bare Mo(110) versus amorphous Si2N2O with 1.7 NH2, 3.4 OH and 3.4 NH per nm², initial uptake of Mo(CO)6 with no inhibitor, precursor pressure at the surface 10 Pa by transition-state theory on optB88-vdW//r2SCAN+rVV10 (no better than guessing on published processes) (remark: r2SCAN+rVV10 missed its lab check on sticking probabilities; first steps on ideal surfaces, not a film's selectivity; one patch of a glass that a learned potential made; the slab has a lower form; this approach missed its lab check on selectivity; uptake on Mo(110) may be too high) => log10 of the uptake rate on Mo(110) over that on Si2N2O (150 °C) 9.9, log10 of the uptake rate on Mo(110) over that on Si2N2O (250 °C) 8.8, log10 of the uptake rate on Mo(110) over that on Si2N2O (350 °C) 7.9